Calculated properties

Within all-electron r2SCAN ΔSCF on r2SCAN+rVV10 geometries, a Cl atom (bonded to F) of gaseous chlorine monofluoride (ClF) (isolated molecular species) is found to have a ΔBE(Cl 2p3/2) vs. Cl bonded to H in HCl(g) of 1.92 eV. Within r2SCAN, an O vacancy near the interface of monoclinic-phase ZrO2(001) on an amorphous SiO2 layer (1.8 Å into the monoclinic ZrO2 from interface 2, at a site bonded to 3 Zr, Fermi level at the VBM of monoclinic ZrO2, against O2 molecules) (remark: one site in one model; not checked against measurements) is found to have an E_f (q = +1) of 3.17 eV, an E_f (q = 0) of 6.63 eV and an E_f (q = -1) of 10.99 eV. Within CCSD(T)//ωB97X-D3(BJ), the gas-phase ion-pair formation e⁻ + SeCl(NiPr2) → SeCl⁻ + NiPr2⁺ (rearranged) + e⁻ (remark: not checked against measurements) is found to have a thermodynamic energy threshold E_thr at 0 K of 4.63 eV. Within HSE06-D3(BJ)//r2SCAN+rVV10, the reaction O-H* + SiH2Cl2 → O-SiH2Cl* + HCl (first ligand exchange) on hydroxylated bixbyite In2O3(111), with 3.4 bridging OH per nm² (1.78 nm² cell) (remark: not checked against measurements) is found to have a net energy change from isolated reactants to isolated products at the most favorable site examined of -0.79 eV. Within PBEsol with spin-orbit coupling, an α-In2Se3-structured In2Te3 single layer (relaxed from a polar seed structure with metal-anion tetrahedra below and octahedra above) (remark: not checked against measurements) is found to have a valence-band maximum (VBM) at Γ vs. vacuum above the slab of -5.340 eV and an E_C(Γ) − E_vac,top of -4.751 eV. An O atom (neighbours Zn at 1.97 Å (which has 4 O), In at 2.23 Å (5 O), In at 2.27 Å (5 O), In at 2.33 Å (6 O); 2.8 Å from the defect) at interstitial H (charge -1; as H on metal; nearest metals In at 1.7 Å, In at 1.8 Å, In at 2.7 Å, Zn at 3.4 Å and Zn at 3.6 Å) in a-InZnO (In:Zn = 5:1) was studied in r2SCAN ΔSCF (remark: not checked against measurements; a learned potential made the glass; usually not the lowest form at this charge; without the cell's charged background, about 0.2 eV higher per unit of positive charge), where its O 1s core-level binding energy shift relative to the O average in the defect-free film equals -0.44 eV. An As atom (bonded to 3 H, and to Zr of the surface) of intact adsorbed AsH3 on ZrO2(-111) (monoclinic, hydroxylated, bridging OH at 4.5 nm⁻²) (surface coverage 0.75 nm⁻²) was studied in HSE06 ΔSCF on r2SCAN+rVV10 geometries (remark: its lab check passed, but had no case like this; its calibration, in a metal, may not carry over), where its binding energy E_b of the arsenic 3d5/2 level with respect to the vacuum level of the surface without adsorbates (calibrated to one measured line) equals 48.05 eV. An O atom (bonded to 1 Ga and 2 Zn; 3.58 Å from the defect) at an O vacancy (charge 0; the missing O was bonded to 2 Ga and 1 Zn; nearest metals Ga at 1.7 Å, Zn at 1.9 Å, Ga at 2.9 Å, Ga at 3.0 Å and Ga at 3.6 Å) in a-GaZnO (Ga:Zn = 1:1) was studied in r2SCAN (remark: such values missed their lab check; a learned potential made the glass; includes a lasting rearrangement of the glass), where its oxygen-17 quadrupolar coupling C_Q equals 5.16 MHz and its asymmetry parameter η of the electric field gradient tensor equals 0.26.